Compound	Space group	System	Functional	WF [eV]
Cu$_{5}$ScY$_{4}$	P4/mmm, no. 123	(110) surface, 9.6 Å film	DFT-LDA	3.48
HfMgPdZr	P4mm, no. 99	(110) surface, 9.2 Å film	HISS	3.88